Simulation summary

| compound | system | theory | remark | mean polar displacement of the anions from their fluorite sites [Å] |
|---|---|---|---|---|
| Pca2₁ ZrO2 with La on 6.25% and Mo on 3.12% of the cation sites | zero pressure, one Zr29La2MoO64 SQS | r2SCAN+rVV10 | - | 0.273 |
| polar orthorhombic ZrO2 (space group 29) with cation-site K at 6.25% and compensating O vacancies on 4.69% of the O sublattice | zero pressure, one Zr30K2O61 SQS | r2SCAN+rVV10 | a more distorted form of the stress-free polar phase is lower | 0.302 |